PW91 predicts that a Se_I center in Na3Cl2I (P-3m1) (+2.4% biaxial strain in the (0001) plane (indexed on the ordered cell), 1 in 4) (remark: doubtful) has a total spin magnetic moment of the cell of 1 μ_B.
PBE+D3 gives a 2D sheet of indium gallium selenide (InGaSe2) (Cm) (2L) (remark: doubtful) a valence band maximum below the vacuum level of 5.59 eV.
HSE06 gives the (1 0 0) CdBaPF surface (P4/nmm) (6.6 Å thick film) a CBM depth below vacuum of 2.60 eV.
PBE gives the (100) surface of Te8Se (C2) (7.4 Å film) a valence band maximum below the vacuum level of 4.81 eV.
LDA predicts that Sb4SeS2Te3 (Cm) (remark: doubtful: it includes the strain energy of another functional's geometry) has a heat of formation of 0.02 eV per atom.
LAK predicts that a V_Si^{0} center (next to 3 C and 1 Si) in SnSi4C (P3m1) (24-atom supercell, -1.6% in-plane biaxial strain, (0001)-oriented in the ordered crystal's frame) has a near-Fermi-level density of states (DOS, window half-width ≈ 0.4 eV) of 0.195 states/eV per atom.
PBEsol predicts that lithium iron(III) oxide (I41/amd) has a lattice constant a of 3.991 angstrom and a c-axis length of 8.122 angstrom. Measurements on LiFeO2 (I41/amd) find a = 4.049, c = 8.742 Å (tetragonal).
HSE06 gives the (0 0 1) rock-salt cesium iodide surface (3.8 Å thick film) a calculated direct band gap of 4.734 eV. Measurements on CsI (B2 (CsCl type), Pm-3m) find a band gap of 6.4 eV (at zero pressure).
revPBE predicts that the (001) surface of rock-salt PbSe (Fm-3m) (18.5 Å film) has a valence band maximum below the vacuum level of 4.34 eV.
r²SCAN predicts that a V_Zr^{0} center in B1 zirconium nitride (simulation box of 32 atoms) has a near-Fermi-level density of states (DOS, window half-width ≈ 0.4 eV) of 0.310 states/eV per atom.
WC gives Pb2SnSe2Te (Immm) (remark: doubtful: it includes the strain energy of another functional's geometry) a heat of formation of -0.49 eV per atom.
PBE+D3 gives CuZn2CdMg2O6 (Cm) (remark: doubtful) a near-Fermi-level density of states (DOS, window half-width ≈ 0.4 eV) of 0.243 states/eV per atom and a spin polarization near the Fermi level of -70.28 %.
LDA gives the (0 0 1) orthorhombic CuSrO2 surface (8.0 Å thick film) a CBM depth below vacuum of 3.51 eV.
vdW-DF-cx gives a Bi_Sn center in dolomite-type SrB2SnO6 (1 out of 4) (remark: doubtful: it includes the strain energy of another functional's geometry) a ΔE_sub of 2.87 eV.
PBE predicts that AgBiO2 (R-3m) has an incompressibility of 87 GPa.
PBE predicts that rubidium hexaiodostannate (Fm-3m) has a heat of formation of -1.13 eV per atom.